Calculated properties

Crystal	System	Functional	Remark	Result
otherwise H-covered Si(111)	reaction Br* + H* → HBr(g) (recombinative desorption) at two neighbouring top atoms (Ge-Br and Ge-H), 1.15 nm² cell	rev-vdW-DF2//r2SCAN+rVV10	r2SCAN+rVV10 missed its lab check on barriers	activation barrier 2.20 eV; reverse barrier (from the adsorbed products) -0.07 eV; overall barrier (largest rise from any state to a later one, desorption included) 2.58 eV
Co(0001) with adsorbed CH3N(CH)CH2CN(CH)CH3	-	RPBE//rev-vdW-DF2	the same calculation in rev-vdW-DF2 missed its lab check	formation energy (against CH4(g), NH3(g) and H2(g)) 10.20 eV